| crystal | theory | work of separation [J/m²] | shortest distance across [Å] | interface dipole [eV] |
|---|---|---|---|---|
| film of ZnO(0001)A (P63mc) on BAs(111)B (F-43m) | r2SCAN+rVV10 | 3.50 | 1.40 | -1.07 |